First-principles data

We ran HSE on a pair made of a B substitutional on Mg and an Al substitutional on Mg in magnesium oxide [#225] (charge +1, spin 1/2, about Cs symmetry, nucleus: Mg with 6 O at 2.04 to 2.12 Å and 1 B at 2.53 Å, 2.53 Å from the atom with the most spin) (remark: the isotropic part lacks core polarization) and found that its ²⁵Mg isotropic hyperfine coupling constant is -3.99 MHz and its ²⁵Mg axial hyperfine parameter b (A∥ = a + 2b) is -0.15 MHz.
We ran r2SCAN on r2SCAN+rVV10 geometries on a C atom (bonded to H and 2 C, and to 3 Mo of the surface) of intact adsorbed MgCp2 on bare Mo(110) (coverage 0.89 per nm²) (remark: partly dissociated, with a bond stretched by over 18%) and found that its initial-state Bader charge of C (no core hole) is -0.35 e, its Bader charge of C with the core hole (hole charge included) is -1.20 e and its ΔN_Bader of the adsorbate (core-hole state minus ground state, overestimates charge transfer) is 0.80.